| crystal | symmetry | case | method | electronic DOS in a window of about ±0.4 eV centered on the Fermi energy [states/eV per atom] | spin polarization near the Fermi level [%] | total magnetization of the cell [Bohr magnetons] | largest on-site spin moment [Bohr magnetons] |
|---|---|---|---|---|---|---|---|
| Mg2Rh5CoB2 | P4/mbm | Zn substituting for Mg, 1 in 8 | r2SCAN meta-GGA | 0.407 | -23.07 | 12.52 | 2.325 |